Simulation summary

compound & case & theory & remark & result \\
\hline
Ru(0001) with a (2×2) overlayer of 0.25 ML O in hcp hollow sites & reaction [C4H9S]* + HfCl4 → Cl* + [C4H9S]HfCl3* at a full inhibitor layer of butanethiol (bound by BuSH → C4H9S* + ½ H2; 5.7 per nm²), less one molecule per cell,, 1.76 nm² supercell & rev-vdW-DF2//r²SCAN+rVV10 & not checked against measurements; the reference layer relaxed to a lower form & ΔE_r for forming the adsorbed products from the non-interacting reactants 0.05 eV; reaction energy including product desorption, relative to the separated reactants 1.80 eV \\
OH-terminated amorphous HfO2 (6.7 OH nm⁻²) & reaction Hf(NMe2)4 → HfC8H24N4(H)* (in which the surface's O-H bond parts, with what it took from the surface in brackets; Hf(NMe2)4 = tetrakis(dimethylamido)hafnium) at a full inhibitor layer of butyltrihydroxysilane (bound by Si(nBu)(OH)3 + OH* → SiC4H11O3* + H2O; 4.2 per nm²), 1.19 nm² supercell & HSE06-D3(BJ)//r²SCAN+rVV10 & not checked against measurements; one patch of a glass that a learned potential made; the reference layer relaxed to a lower form & ΔE_r for forming the adsorbed products from the non-interacting reactants -0.93 eV \\
α-cristobalite SiO2(101) with 4.9 Si-H per nm² & reaction Si-H* + Hf(MeCp)2Me(OMe) → Si-OMe* + HfH(MeCp)2Me (Hf(MeCp)2Me(OMe) = methoxo(methyl)bis(methylcyclopentadienyl)hafnium), 1.63 nm² cell & optB88-vdW//r²SCAN+rVV10 & not checked against measurements & ΔE_r for forming the adsorbed products from the non-interacting reactants -0.41 eV; reaction energy including product desorption, relative to the separated reactants 0.36 eV; gaseous product desorption energy 0.77 eV \\
amorphous InGaZnO4 with 6.9 OH per nm² & reaction [C6H6N]* + Ru(tmm)(CO)3 → [C6H6N]Ru(tmm)(CO)2* + CO (Ru(tmm)(CO)3 = tricarbonyl(trimethylenemethane)ruthenium) at a full inhibitor layer of aniline (bound by aniline + OH* → C6H6N* + H2O; 4.3 per nm²), less one molecule per cell,, 1.16 nm² cell & rev-vdW-DF2//r²SCAN+rVV10 & not checked against measurements; a spectator ligand has slipped on or left its metal; one patch of a glass that a learned potential made; the slab has a lower form & ΔE_r for forming the adsorbed products from the non-interacting reactants 2.64 eV; reaction energy including product desorption, relative to the separated reactants 2.78 eV \\
bare TiN(100) & reaction [C7H6O]* + Ru(tmm)(CO)3 → [C7H6O]Ru(tmm)(CO)2* + CO (Ru(tmm)(CO)3 = tricarbonyl(trimethylenemethane)ruthenium) at a full inhibitor layer of benzaldehyde (bound by benzaldehyde → benzaldehyde*; 2.2 per nm²), less one molecule per cell,, 1.78 nm² cell & rev-vdW-DF2//r²SCAN+rVV10 & not checked against measurements & ΔE_r for forming the adsorbed products from the non-interacting reactants 0.51 eV \\
amorphous TiO2 with 4.1 OH/nm² after CpRu(CO)2Et reacts as O-H* + RuCpEt(CO)2 → O-Ru(C5H5)(CO)2* + C2H6 & reaction Ru(C5H5)(CO)2* + H2 → RuH(C5H5)(CO)2* + H* (with that H on an atom that held the fragment), 1.46 nm² supercell & optB88-vdW//r²SCAN+rVV10 & not checked against measurements; a product has no bond to the surface, and might desorb; one patch of a glass that a learned potential made; other bonds change too & ΔE_r for forming the adsorbed products from the non-interacting reactants -0.43 eV \\
Si0.5Ge0.5(100) surface in which each Si–Ge dimer has OH on Si and H on Ge, with the OH alternating between the two sides of the row & reaction Ru(tmm)(CO)3 → Ru(tmm)(CO)2* + CO (Ru(tmm)(CO)3 = tricarbonyl(trimethylenemethane)ruthenium) at a full inhibitor layer of (dimethylamino)trimethylsilane (bound by SiMe3(NMe2) + H* → SiC3H9* + C2H7N; 3.3 per nm²), less one molecule per cell,, 1.22 nm² supercell & optB88-vdW//r²SCAN+rVV10 & not checked against measurements; one random arrangement of the alloy & reaction energy including product desorption, relative to the separated reactants 0.79 eV \\
bare W(110) & reaction HfCl4 → HfCl3* + Cl* at a full inhibitor layer of (3-aminopropyl)triethoxysilane (bound by APTES → SiC7H18NO2* + C2H5O*; 1.3 per nm²), 1.48 nm² cell & r²SCAN+rVV10 & not checked against measurements; the inhibitors move aside, over an unknown barrier; the reference layer relaxed to a lower form & ΔE_r for forming the adsorbed products from the non-interacting reactants -1.63 eV \\
clean Cu(111) surface & reaction Ru(EtCp)2 → Ru(EtCp)* + EtCp* (Ru(EtCp)2 = bis(ethylcyclopentadienyl)ruthenium) at a full inhibitor layer of 1-hexene (bound by BuCHCH2 → C6H11* + ½ H2; 2.7 per nm²), less one molecule per cell,, 1.48 nm² supercell & rev-vdW-DF2//r²SCAN+rVV10 & not checked against measurements; the inhibitors move aside, over an unknown barrier & ΔE_r for forming the adsorbed products from the non-interacting reactants 0.94 eV \\
OH-terminated amorphous Al2O3 (7.2 OH nm⁻²) & reaction [C6H5N]H* + ZnEt2 → [C6H5N]ZnEt* + C2H6 (ZnEt2 = diethylzinc) at a full inhibitor layer of aniline (bound by aniline + OH* → C6H6N* + H2O; 4.5 per nm²), less one molecule per cell,, 1.11 nm² supercell & HSE06-D3(BJ)//r²SCAN+rVV10 & not checked against measurements; one patch of a glass that a learned potential made; the slab has a lower form & ΔE_r for forming the adsorbed products from the non-interacting reactants -0.94 eV \\
native oxide of Co metal (wurtzite CoO(0001) model, 5.7 bridging OH groups per nm²) & reaction [C4H9S]* + MoO2Cl2 → Cl* + [C4H9S]MoO2Cl at a full inhibitor layer of butanethiol (bound by BuSH + OH* → C4H9S* + H2O; 5.7 per nm²), less one molecule per cell,, 1.40 nm² supercell & r²SCAN+rVV10 & not checked against measurements; its electronic state is in doubt; other bonds change too & ΔE_r for forming the adsorbed products from the non-interacting reactants -0.75 eV \\
amorphous MoO3, OH coverage 4.1 nm⁻² (native MoOx model) & reaction [C2H5O]* + HfCl4 → Cl* + [C2H5O]HfCl3 at a full inhibitor layer of ethanol (bound by EtOH + OH* → C2H5O* + H2O; 3.4 per nm²), 1.46 nm² supercell & ωB97M-V//r²SCAN+rVV10 & not checked against measurements; one patch of a glass that a learned potential made & ΔE_r for forming the adsorbed products from the non-interacting reactants -0.96 eV; reaction energy including product desorption, relative to the separated reactants 0.05 eV \\
(2×1) oxygen-covered Mo(110) surface (½ ML in threefold sites) & reaction [C4H9S]* + Ru(EtCp)2 → EtCp* + [C4H9S]Ru(EtCp) (Ru(EtCp)2 = bis(ethylcyclopentadienyl)ruthenium) at a full inhibitor layer of butanethiol (bound by BuSH → C4H9S* + ½ H2; 5.0 per nm²), less one molecule per cell,, 1.82 nm² supercell & rev-vdW-DF2//r²SCAN+rVV10 & not checked against measurements; the reference layer relaxed to a lower form & reaction energy including product desorption, relative to the separated reactants 3.32 eV \\
pristine NiAl(110) & reaction Hf(OtBu)4 → C16H35HfO4* + H* (by C-H scission; Hf(OtBu)4 = tetrakis(tert-butoxo)hafnium), 0.92 nm² supercell & rev-vdW-DF2//r²SCAN+rVV10 & not checked against measurements & ΔE_r for forming the adsorbed products from the non-interacting reactants -0.87 eV \\
bare cubic-phase TaN(100) with a distortion & reaction SiMe2(NMe2)2 → C6H17N2Si* + H* (by C-H scission, with the H going to the surface's N; SiMe2(NMe2)2 = bis(dimethylamino)dimethylsilane), 1.54 nm² supercell & RPBE//r²SCAN+rVV10 & not checked against measurements; a structure isn't fully relaxed; its electronic state is in doubt; the ideal slab's distortion is peculiar to this cell & ΔE_r for forming the adsorbed products from the non-interacting reactants 0.84 eV \\
β-Si3N4(0001) with 6.0 OH and 6.0 NH per nm², carrying the product of O-H* + Ru(cymene)(chd) → O-Ru(cymene)(chd·H)* & reaction Ru(cymene)(chd·H)* + H2 → RuH(cymene)(chd·H)* + H* (with that H on an atom that held the fragment), 1.50 nm² supercell & r²SCAN+rVV10 & not checked against measurements; a product has no bond to the surface, and might desorb; other bonds change too; the slab has a lower form & energy change from isolated reactants to adsorbed products, surface annealed -0.42 eV \\